compound & case & method & remark & common logarithm of the rate constant of the back reaction in s⁻¹ per site, at 300 °C and unit coverages & log10 of the probability of reaction per surface impingement from the gas at 300 °C \\
\hline
the reaction SiI3N(C(CH3)(NCH(CH3)2))(CH(CH3)2)* → iPr-amd* + SiI3* on Co/Si-terminated CoSi2(110) & iPr-amd: N,N'-diisopropylacetamidinate & harmonic transition-state theory on r2SCAN+rVV10//rev-vdW-DF2 & the same calculation in rev-vdW-DF2 missed its lab check on barriers & -18.2 & -9.2 \\